Simulation summary

Compound; Space group; Case; Theory; Remark; Result
BaAg₂TiF₈; P2/m, no. 10; In incorporated on the Ti sublattice, substitution level 1/4; r²SCAN; doubtful: two programs disagree under PBEsol; lattice constant c 5.477 angstrom
LaScV2O8; I-4m2; -; GGA-PBEsol; -; "polycrystalline transverse sound velocity 3.121 km s⁻¹; Debye temperature from elastic constants 441.3 K"
Sc₇Cl₁₂; R3̄, no. 148; Y incorporated on the Sc sublattice (6-fold site), substitution level 1/14; BLYP; doubtful: it includes the strain energy of another functional's geometry; substitution energy -0.18 eV
Mn6SiGe3; R3m; -; PET-OMat-S (machine-learned potential); -; "isotropic shear modulus μ (Hill approximation) 75.75 GPa; VRH-averaged elastic modulus E 186.0 GPa; frequency of the highest optical mode at Γ in the computed cell 349.0 cm⁻¹; enthalpy of mixing ΔH_mix from the R3̄m end members Mn₃Ge₂ and Mn₃Si₂ -1.911 meV per atom; Poisson's ratio (Hill) 0.228; longitudinal sound velocity vl (polycrystalline) 5.514 km s⁻¹"
AuSn₄Sb; C2/c, no. 15; -; HISS; -; density of states within about 0.4 eV of the Fermi energy 0.403 states/eV per atom
Ta₂Ir₂Au; P4/mbm, no. 127; -; vdW-DF3-opt2; -; density of states within about 0.4 eV of the Fermi energy 0.613 states/eV per atom
Ba₂CaMoO₆; C2/m, no. 12; (010)-oriented surface, 5.9 Å thick; r²SCAN; doubtful; surface energy σ 0.97 J m⁻²
rock-salt CdO; -; C incorporated on the O sublattice, substitution level 1/16; MS-B86bl; doubtful: the average over energy may be far from the value at the Fermi level itself, and can even change the other way; density of states within about 0.4 eV of the Fermi energy 0.253 states/eV per atom
Ni6AuAg3In2; P3m1; neutral Ag vacancy (site 2 of 3), 36-atom cell; HSE12s; -; density of states within about 0.4 eV of the Fermi energy 0.459 states/eV per atom
Ti₃Cu; P4/mmm, no. 123; (110)-oriented surface, 8.1 Å thick; HSE; doubtful: it includes the strain energy of another functional's geometry; surface energy σ 2.02 J m⁻²
KNaCu2Te2; P-3m1; (11-20) surface, 11.0 Å film; HISS; -; ionization energy 4.96 eV
RbLiCl₂; P4/nmm, no. 129; (100)-oriented surface, 9.4 Å thick; WC; doubtful: it includes the strain energy of another functional's geometry; surface energy σ 0.29 J m⁻²